Crystal  Space group  System  Functional  Remark  Result
a free-standing (010) film of 6 cation layers cut from polar orthorhombic (Pca21) Hf0.5Zr0.5O2  -  polar axis c, Hf and Zr in alternate planes, with 1 HF taken up on each face per 27 Å² cell  one-shot HSE06 on r2SCAN+rVV10 orbitals and geometries  not checked against measurements; sensitive to the arrangement of H; the k-mesh can miss a band edge  electron affinity (from the bulk band edge, mean of both faces) 3.25 eV
RuAl(110) with 4.0 chlorine atoms per square nanometre on the terrace  -  etch step *AlCl + *Cl → AlCl2(g) (the Al is an adatom, and takes Cl from the terrace), lateral cell area of 1.00 nm²  r2SCAN+rVV10  r2SCAN+rVV10's magnetism here may be an artefact  Bader charge of the reacting Ru atom at the transition state -1.43 e; Bader charge of the reacting Cl atom at the transition state -0.69 e
monoclinic HfO2  -  H–Sr defect pair (H_i–Sr_Hf), total magnetic moment 1 μB for q = +2 and 0 μB for q = +1, metastable configuration at q = +1  HSE  the host also self-traps holes; such energies were too low in their lab check  vertical photoionization energy (hole release from charge +2) 1.78 eV
the gas-phase dissociative electron attachment e⁻ + MePO3H2 → CH3PO2OH⁻ + H  -  parent molecule: methylphosphonic acid  CCSD(T)//ωB97X-D3(BJ)  not checked against measurements  thermochemical threshold energy at 0 K 0.83 eV
La2Zn5Sn intermetallic  Cmcm  DFT-r2SCAN optimised structure, a_0 < c_0 < b_0  LAK + Boltzmann transport with a constant mean free path  the same calculation in r2SCAN missed its lab check; the mean Hall coefficient's sign depends on the scattering that is assumed; so anisotropic that a polycrystal's value can lie far from the mean  apparent carrier density from the size of the mean Hall coefficient at 295 K 16.7 ×10²² cm⁻³; Hall mobility at 295 K per nm of mean free path 0.135 cm²/(V s)
H-transfer step from adsorbed C2H6 to the Mo(111) surface, C2H6* → C2H5* + H*  -  -  rev-vdW-DF2  not checked against measurements  reaction energy (each species adsorbed separately) -0.36 eV
the aqueous equilibrium [RuO(HO2)(O2)(OH)(H2O)2] + H2O2 ⇌ [RuO(HO2)2(O2)(H2O)] + 2 H2O  -  ligand, in any protonation state: peroxide  r2SCAN-D4/SMD//B3LYP-D4 with 12 explicit outer waters  not checked against measurements, and ωB97M-V/SMD's mean absolute error on binding constants is 1.8 log units; a ligand is largely a radical, so the oxidation state is only formal; a structure keeps a stray imaginary mode  log10 of the equilibrium constant at 25 °C 5.7
[Ca(C2H4NO2)(H2O)5]+ in water  -  pentagonal bipyramidal, singlet, ligand bound by 2 carboxyl O; ligand, in any protonation state: glycinate  ωB97M-V/SMD//B3LYP-D4 with no outer waters  -  HOMO energy -9.308 eV; LUMO energy (may be a diffuse state) 0.390 eV; continuum solvation energy -341.4 kJ/mol; dipole moment (about the center of mass) 15.10 D
InGaZnO4 (amorphous, quench rate = 270 K/ps)  -  O atom (bonded to 1 In, 1 Ga and 1 Zn; 3.97 Å from the defect) at an O vacancy (charge +2; the missing O was bonded to 1 In, 1 Ga and 1 Zn; nearest metals Zn at 1.7 Å, In at 2.1 Å, Ga at 2.9 Å, Zn at 3.2 Å and Zn at 3.5 Å)  HSE06 on r2SCAN geometries  such values missed their lab check; a learned potential made the glass; includes a lasting rearrangement of the glass  quadrupole coupling C_Q of ¹⁷O 5.36 MHz
gaseous OMCTS  -  name: octamethylcyclotetrasiloxane  PBE0-D3(BJ)//ωB97X-D3(BJ)  -  vertical ionization energy 9.16 eV; adiabatic ionization energy 8.79 eV
reaction SiF4(NH3)(g) → SiF3(NH3)(g) + F(g)  -  -  CCSD(T)//ωB97X-D3(BJ)  not checked against measurements  bond dissociation energy at 0 K 6.95 eV
CH2C(O)CHCCH on the Al/Ir-terminated (110) surface of IrAl  -  -  r2SCAN+rVV10//rev-vdW-DF2  the same calculation in rev-vdW-DF2 missed its lab check  formation energy (against CH4(g), H2O(g) and H2(g)) 5.55 eV
monolayer H-terminated Si(111) (one H per top Si atom) after adsorbing 0.9 HF molecules per nm²  -  lateral cell area of 1.15 nm²  HSE06//r2SCAN+rVV10  a rebuilt layer, which a real surface needn't reach; r2SCAN+rVV10 missed its lab check on level shifts  highest occupied level of the slab (relative to vacuum) -5.57 eV; lowest unoccupied level of the slab (relative to vacuum) -3.81 eV
gaseous Rh(Me-amd)(CO)  -  name: carbonyl(N,N'-dimethylacetamidinato)rhodium  ωB97X-D3(BJ)  -  zero-point energy 3.823 eV
antipolar o-Hf0.5Zr0.5O2 (Pbca) with Ce substituted at 6.25% of the cation sites  -  coherent with the (111) plane of the polar phase at -2% biaxial strain, in its own most stable orientation, one SQS supercell (Hf15Zr15Ce2O64)  HSE06 on r2SCAN+rVV10 geometries  not checked against measurements  calculated band gap (counting any defect levels) 4.27 eV
hydrogen-covered AlN(0001)  -  reaction SiH4(g) + H* → SiH3* + H2(g) (exchange with a surface group; the molecule's H atom bonds to the surface group's H atom, and the rest of the molecule stays on the surface) at a surface Al atom, H coverage of 3/4 monolayer, surface supercell of 1.00 nm²  transition-state theory on RPBE//r2SCAN+rVV10  not checked against measurements  log10 of the rate of crossing the barrier in s⁻¹ (from the gas at 1 Torr, per free site, 1100 °C) 0.1; log10 of the rate of crossing the barrier in s⁻¹ (from the gas at 1 Torr, per free site, 1350 °C) 0.7; log10 of the rate of crossing the barrier in s⁻¹ (from the gas at 1 Torr, per free site, 1600 °C) 1.1
reaction cyclo[CH2CH2CH2CHCH]* → cyclo[CH2CH2CHCHCH]* + H* on Al-terminated γ-TiAl(110)  -  -  optB88-vdW//rev-vdW-DF2  not checked against measurements  reaction energy (each species adsorbed separately) -0.05 eV
step in which adsorbed AlH(CH3)2F and adsorbed TiF3 react to give adsorbed Al(CH3)2F and adsorbed TiHF3 on Al-terminated Al3Ti(110)  -  -  RPBE//rev-vdW-DF2  this method puts whole depositions too far uphill  reaction energy (each species adsorbed separately) -0.28 eV
atomic H adsorbed on Si-terminated C54-TiSi2(111) precovered with 17.6 Ti per nm²  -  simulation cell of 1.36 nm² in the surface plane  optB88-vdW//rev-vdW-DF2  the same calculation in rev-vdW-DF2 missed its lab check on clean surfaces; the program warned about an electronic state  formation energy (against H2(g)) -0.91 eV; change in adsorption energy from the clean surface (positive if weaker) -0.66 eV
clean Ru(0001)  -  reaction HfCp2Me2 → Hf(C5H5)Me2* + C5H5* (HfCp2Me2 = bis(cyclopentadienyl)dimethylhafnium), lateral cell area: 1.01 nm²  r2SCAN+rVV10  -  lower bound on the transition state's imaginary frequency 94 cm-1; zero-point correction to the transition-state energy (relative to the separated reactants) -0.21 eV
β-Ga2O3  C2/m  interstitial O next to interstitial O, charge -1, spin 1/2, about Ci symmetry, nucleus: Ga with 5 O at 1.84 to 1.98 Å, 1.97 Å from the atom with the most spin, mean of 2 alike  DD-PBE0 on HSE06 geometries  this charge is never the stable one; the isotropic part lacks core polarization  isotropic ⁶⁹Ga hyperfine coupling a -33.2 MHz; axial ⁶⁹Ga hyperfine coupling b (A∥ = a + 2b) -0.67 MHz
amorphous In-Ga-Zn oxide (In:Ga:Zn = 1:3:2)  -  Ga atom (with a share of the trapped electrons; neighbours O at 1.84, 1.85 and 1.89 Å; nearest metal Ga at 2.87 Å; 1.67 Å from the defect) at an O vacancy (charge 0; the missing O was bonded to 2 Ga and 1 Zn; nearest metals Ga at 1.6 Å, Ga at 1.7 Å, Zn at 1.8 Å, Ga at 3.7 Å and Zn at 3.9 Å)  r²SCAN  such values missed their lab check; a learned potential made the glass  quadrupole coupling C_Q of ⁷¹Ga -15.6 MHz; field-gradient asymmetry η 0.46
gaseous Zr(NH2)⁺  -  triplet, cation of: amidozirconium  ωB97X-D3(BJ)  -  zero-point energy 0.642 eV
interstitial H in a non-crystalline In-Ga-Zn mixed oxide (In:Ga:Zn = 3:1:1 by moles of metal)  -  168-atom model no. 6, E_F = E_CBM, chemical potential from ½H2  HSE06 (relaxed in HSE06)  a learned potential made the glass; not checked against measurements  formation energy at the most stable site (charge +1) -1.22 eV; formation energy at the most stable site (charge -1, counting only the hydride at -1) 1.06 eV; formation energy at the most stable site (charge -1, as a hydroxyl beside two trapped electrons) -0.03 eV